rVV10 predicts that trigonal TeAsCl (P3m1) has a calculated minimum direct band gap of 0.830 eV.